r2SCAN on r2SCAN+rVV10 geometries gives an S atom (in OS; bonded to O, and to 2 Ru of the surface) of reacted SOCl2 (split into OS (on Ru) and 2 × Cl (on Ru)) on Ru(0001) surface with a 1/4 ML p(2×2) oxygen adlayer in hcp hollow sites (surface concentration Γ = 0.99 nm⁻²) (remark: other products may be lower) a Bader charge of S (ground state) of 0.63 e, a Bader charge of S (with the core hole, counting its charge) of 0.34 e and an adsorbate's gain of Bader electrons with the core hole (which overstates the charge transfer) of 1.01.
r2SCAN on r2SCAN+rVV10 geometries predicts that an S atom (bonded to H and C, and to Ti of the surface) of intact adsorbed EtSH on OH-terminated anatase TiO2(001) (4.7 terminal OH nm⁻²) (surface concentration Γ = 0.78 nm⁻²) (remark: the real surface's full reconstruction is left out) has a Bader charge of S (ground state) of -0.03 e, a Bader charge of S (with the core hole, counting its charge) of -0.07 e and an adsorbate's gain of Bader electrons with the core hole (which overstates the charge transfer) of 0.20.
r2SCAN on r2SCAN+rVV10 geometries gives an S atom (in CH3O3S, which has no bond to the surface; bonded to 3 O and C; accepting an H bond from O) of reacted MeSO3H (split into CH3O3S (with no bond to the surface) and H (on O)) on hydroxylated α-Al2O3(0001), with 15.3 bridging OH per nm² (coverage 0.73 per nm²) (remark: other products may be lower) a Bader charge of S (ground state) of 3.24 e, a Bader charge of S (with the core hole, counting its charge) of 2.39 e and an adsorbate's gain of Bader electrons with the core hole (which overstates the charge transfer) of 0.09.
r²SCAN gives vacancy-trapped sulfur in W [Im-3m] (S in 9-fold W coordination) a Bader charge of S of -0.96 e and a Bader volume of S of 15.5 Å³.
r²SCAN gives S on O's site next to interstitial H in β-Ga2O3 [C2/m] (charge +1, on the O site with 3 Ga at 1.84 to 1.94 Å, atom: S with 3 Ga at 2.19 to 2.30 Å and 1 O at 2.83 Å, part of the defect) a Bader charge of S (ground state) of -1.00 e.
r²SCAN gives phosphorus on the sulfur site (P_S) in molybdenite (MoS2) [P6_3/mmc] (2H polytype, at the measured lattice, charge -1, atom: S with 3 Mo at 2.39 Å, 3.2 Å from the defect) a Bader charge of S (ground state) of -0.65 e and a change in the Bader charge of S (from the perfect crystal) of -0.03 e.
r2SCAN on r2SCAN+rVV10 geometries gives an S atom (in SH; bonded to H, and to Si of the surface) of reacted H2S (split into SH (on Si) and H (on Ge)) on (100)-oriented Si0.5Ge0.5 with a bare surface (tilted dimers, p(2×2) superstructure) (surface concentration Γ = 0.82 nm⁻²) (remark: one random arrangement of the alloy; other products may be lower) a Bader charge of S (ground state) of -0.61 e, a Bader charge of S (with the core hole, counting its charge) of -0.41 e and an adsorbate's gain of Bader electrons with the core hole (which overstates the charge transfer) of 0.36.
r2SCAN on r2SCAN+rVV10 geometries predicts that an S atom (bonded to 2 O, and to 2 Ru of the surface) of intact adsorbed SO2 on bare RuAl (110) substrate (surface concentration Γ = 1.00 nm⁻²) has a Bader charge of S (ground state) of 1.63 e, a Bader charge of S (with the core hole, counting its charge) of 1.08 e and an adsorbate's gain of Bader electrons with the core hole (which overstates the charge transfer) of 0.97.
r2SCAN on r2SCAN+rVV10 geometries predicts that an S atom (bonded to H and C, and to Ir of the surface) of intact adsorbed EtSH on bare (111)-oriented iridium surface (surface concentration Γ = 0.98 nm⁻²) has a Bader charge of S (ground state) of 0.13 e, a Bader charge of S (with the core hole, counting its charge) of -0.08 e and an adsorbate's gain of Bader electrons with the core hole (which overstates the charge transfer) of 0.67.